alpha-quartz SiO2 (P3221, No. 154), C_Si, charge -1, spin 1/2, about C1 symmetry, nucleus: O with 1 C at 1.36 Å and 1 Si at 1.63 Å, 1.36 Å from the atom with the most spin, the higher in isotropic coupling's size of 2 such; r2SCAN on HSE06 geometries (remark: this charge is never the stable one); ¹⁷O quadrupolar coupling constant C_Q -9.04 MHz; spin density integrated over the atom's Voronoi cell 0.085 electrons
monoclinic HfO2 (P21/c), Si on Hf's site next to a vacancy of Hf, charge -3, spin 1/2, about C1 symmetry, nucleus: O with 3 Hf at 2.05 to 2.15 Å, 2.56 Å from the atom with the most spin; r2SCAN on HSE06 geometries; ¹⁷O quadrupolar coupling constant C_Q -1.14 MHz; spin density integrated over the atom's Voronoi cell 0.086 electrons
Ga1 In1 O4 Zn1 (P2/m, No. 10), Sb_Ga, Ga and Zn ordered in rows, charge +1, spin 1/2, about Cs symmetry, nucleus: O with 1 Sb at 2.02 Å and 3 In at 2.25 to 2.27 Å, 2.02 Å from the atom with the most spin; r2SCAN on HSE06 geometries (remark: this charge is never the stable one); ¹⁷O quadrupolar coupling constant C_Q -3.45 MHz; spin density integrated over the atom's Voronoi cell 0.090 electrons
alpha-Al2O3 (R-3c), N on O's site next to a vacancy of O, charge 0, spin 1/2, about C1 symmetry, nucleus: O with 4 Al at 1.85 to 1.98 Å, 1.85 Å from the atom with the most spin; r2SCAN on HSE06 geometries; ¹⁷O quadrupolar coupling constant C_Q 2.17 MHz; spin density integrated over the atom's Voronoi cell 0.023 electrons